First-principles data

We ran r²SCAN on B on Si's site next to Si on N's site in β-Si3N4 in P63/m (on the N site with 3 Si neighbours at a mean 1.73 Å, net spin 1 μB at charge +1 and 0 μB at charge 0) (remark: the same atoms are lower as another defect; such values missed their lab check) and found that its free-to-bound emission linewidth at 0 K (electron capture in charge state +1) is 0.70 eV.

We ran r²SCAN on Al on Mg's site next to N on O's site in MgO in Fm-3m (in its lowest form at each charge) (remark: the supercell may bias an open shell's anisotropy; not checked against measurements) and found that its (dE_f/dε_∥)_min over orientations, (001) biaxial strain, tension positive, q = +1, EF = E_VBM is 2 meV/%, its maximum dE_f/dε over defect orientations for biaxial tensile strain in the (001) plane, q = +1, EF at the VBM is 10 meV/%, its minimum ∂E_form/∂ε over orientations, uniaxial tension along [110] with lateral relaxation, charge state +1, Fermi level at Ev is -31 meV/% and its maximum strain derivative of the defect formation energy over orientations, uniaxial tension along [110], charge state +1, Fermi level at the VBM is 33 meV/%.

When a tetragonal PbTiO3(001) thin film (space group P4mm) with platinum (001) top and bottom electrodes shorted together (17 cation planes thick, ending in PbO, fcc Pt strained to fit the film, abrupt single-domain model, with Ba in place of all the outermost cations at its top interface, polarized away from the top interface, at the interface that the polarization points toward) is calculated with r2SCAN+rVV10 (remark: not checked against measurements), the areal number density of film Pb to electrode Pt contacts is 6.6 per nm², the d_min(Pb_film–Pt_electrode) is 2.66 Å and the mean interfacial bond length between film Pb and electrode Pt is 2.66 Å.

We ran r2SCAN on HSE06 geometries on C_O-Mg_Zr in monoclinic ZrO2 (charge -1, spin 1/2, on the O site with 3 Zr at a mean 2.09 Å, about C1 symmetry, nucleus: O with 4 Zr at 2.15 to 2.29 Å, 4.77 Å from the atom with the most spin) (remark: this charge is never the stable one; in a test radical the isotropic part was over 25% off the all-electron value) and found that its a_iso(¹⁷O) is -4.78 MHz and its A_dip(¹⁷O) (A∥ = A_iso + 2A_dip) is -1.22 MHz.

We ran GGA-PBEsol on polar orthorhombic ZrO2 doped with 3.12% Mg (cation-site basis) with both compensating (1.56%) and uncompensated (1.56%) vacancies on the O sites (zero pressure, one Zr31MgO62 SQS) (remark: not checked against measurements) and found that its a-axis length is 5.242 Å, its lattice parameter b is 5.045 Å and its c is 5.075 Å.

When solid In(C8H13O3)3 (C8H13O3 has SMILES CC([O-])=CC(=O)OC(C)(C)C) (hypothetical molecular crystal isostructural with its iron counterpart, space group P21/c, 4 formula units per primitive cell) is calculated with rev-vdW-DF2, the mass density is 1.436 g cm⁻³ and the lattice parameter along the unique axis is 15.992 Å.

We ran r2SCAN+rVV10 on r2SCAN geometries on cleavage through a sheet of Ir on Cu sites in the (100) plane of Cu in Fm-3m (3.92 Ir atoms/nm² (1 per 4 primitive surface cells), charge-neutral supercell, cleaved between atomic layers 1.79 Å apart) (remark: not checked against measurements) and found that its change in the work of rigid separation from the pure host value, per iridium atom is 0.66 eV, its maximum traction under rigid separation (estimated at the r2SCAN peak-traction opening) is 28.7 GPa and its relative change in peak traction compared with the pure crystal, estimated at the r2SCAN peak opening is 13.7 %.

When the reaction N(g) → N(surface) on initially bare Nb(110), after adsorbing 9.8 N per nm² (0.92 nm² cell) is calculated with rev-vdW-DF2//r2SCAN+rVV10 (remark: r2SCAN+rVV10 missed its lab check; a rebuilt layer, which a real surface needn't reach), the mean reaction energy between zero coverage and this coverage is -7.81 eV.

We ran rev-vdW-DF2 on the reaction CH3CH2CH2* → CH3CH2CH* + H* on Al-terminated D023-ZrAl3(110) (remark: not checked against measurements) and found that its ΔE of reaction with adsorbates at infinite separation is -0.14 eV.

When the reaction HCOOH* → HCO* + OH* on Ir(111) precovered with 1.9 (EtCp) per nm² (1.61 nm² cell) is calculated with optB88-vdW//rev-vdW-DF2 (remark: the same calculation in rev-vdW-DF2 missed its lab check on clean surfaces' barriers), the forward barrier Ea,fwd, referenced to the adsorbed reactant is 0.35 eV and the ETS − E(separately adsorbed products) is 0.31 eV.

We ran CCSD(T)//ωB97X-D3(BJ) on the gas-phase dissociation Si(OMe)2(OiPr) → Si(OMe)(OiPr) + OCH3 (remark: not checked against measurements) and found that its 0 K bond dissociation energy is 2.84 eV.

We ran LAK ΔSCF on r2SCAN geometries on a Ga atom (neighbours O at 1.86, 1.89, 2.07 and 2.10 Å; H at 1.67 Å; nearest metal Zn at 2.83 Å; 1.67 Å from the defect) at an O vacancy holding one H (charge +1; as H on metal; the missing O was bonded to 1 Ga and 3 Zn; nearest metals Ga at 1.9 Å, Zn at 2.0 Å, Zn at 2.5 Å, Zn at 2.6 Å and Zn at 3.5 Å) in amorphous gallium zinc oxide with an atomic Ga:Zn ratio of 1:2 (remark: not checked against measurements; a learned potential made the glass; without the cell's charged background, about 0.2 eV higher per unit of positive charge) and found that its Ga 2p XPS binding energy shift vs. the mean over Ga atoms in the defect-free film is 0.29 eV.

We ran r2SCAN+rVV10 on Nb_2 on NH-terminated TiN(111), NH filling every site of the next N layer (prior to any reaction with the substrate) (remark: this method missed its lab check; rests on an intact structure that is metastable against reacting with the surface; an idealized termination) and found that its flat-lying to heaped or upright conversion energy is 2.43 eV.

We ran PBEsol on HSE06 geometries on Al_Ga-Be_Ga in β-Ga2O3 (charge 0, spin 1/2, on the Ga site with 4 O at a mean 1.84 Å and the Ga site with 6 O at a mean 2.00 Å, about C1 symmetry, nucleus: Al with 6 O at 1.88 to 2.00 Å, part of the defect, 4.68 Å from the atom with the most spin) (remark: the isotropic part lacks core polarization) and found that its ²⁷Al isotropic hyperfine coupling constant is -0.40 MHz and its ²⁷Al anisotropic hyperfine constant b (A∥ = a + 2b) is 0.15 MHz.

We ran rev-vdW-DF2 on the reaction 3 MoO2Br2(g) + 12 SiH3Cl(g) → MoSi2(s) + 2 MoOBr3(g) + 6 SiCl2(g) + 4 SiO(g) + 18 H2(g) (remark: this method missed its lab check, putting depositions too far uphill) and found that its electronic contribution to the reaction energy is 11.82 eV, its reaction free energy ΔG(T = 200 °C, pi = 1 bar for each gas) is 1.84 eV, its reaction free energy ΔG(T = 300 °C, pi = 1 bar for each gas) is -0.03 eV and its reaction free energy ΔG(T = 400 °C, pi = 1 bar for each gas) is -1.91 eV.

When the band of the Ge-N stretch of N bonded to two C and Ge (mixed with the skeletal bend at N bonded to two C and Ge; the higher in wavenumber of 2 such; one mode per cell) at the reacting site after the step Ge-H* + Hf(NEtMe)4 → Ge-NEtMe* + HfH(NEtMe)3 on H-terminated Ge(100)-(2×1) (one H per dimer atom) (simulation cell of 1.3 nm²) is calculated with GGA-PBEsol (remark: the product may have lower forms), the vibrational frequency in the harmonic approximation is 594 1/cm.